InAlSb2 (space group P3m1), under biaxial strain of -1.5% in the (0001) plane by PET-OMat-S (machine-learned potential) → average volume per atom 32.5 A^3/atom
ZrAgGa (space group F-43m) by DFT-PBEsol → lowest optical phonon frequency at Γ (imaginary shown as negative) 167.1 1/cm
orthorhombic strontium zirconate (space group Pnma), sheared by +4.5% between the [010] and [100] axes by DFT (r2SCAN) (remark: without LO-TO splitting) → maximum zone-center phonon frequency (no LO-TO splitting) 789 1/cm
SrMgCu2 (space group R3m) by SevenNet-l3i5 (machine-learned potential) → formation enthalpy -0.07 eV atom⁻¹